## Ga6InP3As4 in P1, no. 1, neutral P on the As site (P_As) (site 4 of 4), periodic cell with 28 atoms
evGW@r2SCAN results
calculated widest DOS gap near the Fermi level EF: 1.540 eV
calculated energy separation between the highest filled and lowest empty states: 1.540 eV

## AlGa2Sc2N5 in R3m, no. 160, neutral Ga on the Sc site (Ga_Sc) (site 1 of 2), periodic cell with 40 atoms
r2SCAN+D3(BJ) results
calculated widest DOS gap near the Fermi level EF: 1.887 eV
calculated energy separation between the highest filled and lowest empty states: 1.887 eV

## SnThRb2S4 in P2/m, no. 10, neutral S vacancy (V_S) (next to 1 Sn and 2 Th), periodic cell with 32 atoms
rMS-RPBEl results
remark: doubtful
calculated widest DOS gap near the Fermi level EF: 0.858 eV

## Sr2GeO4 in Fddd, no. 70, Ga-on-Ge substitution (Ga_Ge), 1-in-4 replacement
vdW-DF2 results
calculated widest DOS gap near the Fermi level EF: 2.925 eV
calculated energy separation between the highest filled and lowest empty states: 0.000 eV

## V2AgNaO4F4 in P2/c, no. 13, Hf-on-vanadium substitution (Hf_V), 1-in-8 replacement
hybrid DFT (HSE06) results
calculated widest DOS gap near the Fermi level EF: 1.533 eV
calculated energy separation between the highest filled and lowest empty states: 1.361 eV
net μ_spin per cell: 1 μB
maximum site-projected spin moment: 0.375 μB

## GaIn4BAs6 in P1, no. 1, neutral Ga on the In site (Ga_In) (site 4 of 4), periodic cell with 36 atoms
hybrid DFT (HSE06) results
calculated widest DOS gap near the Fermi level EF: 0.347 eV
calculated energy separation between the highest filled and lowest empty states: 0.347 eV

## Al4GaIn3N8 in P3m1, no. 156, O-on-N substitution (O_N) (site 2 of 8), 1-in-32 replacement
hybrid DFT (HSE06) results
calculated widest DOS gap near the Fermi level EF: 1.312 eV
calculated energy separation between the highest filled and lowest empty states: 0.000 eV

## Be2Ge2PAs3 in C2, Sn substituting for Ge, 1 in 8
hybrid DFT (HSE06) results
calculated widest DOS gap near the Fermi level EF: 1.378 eV
calculated energy separation between the highest filled and lowest empty states: 1.378 eV